Calculated properties

r2SCAN gives orthorhombic PdSr2Ge3 (space group No. 69) a volume of 24.5 Å³ per atom. r2SCAN gives L10 ZnPt a bulk modulus of 198 GPa.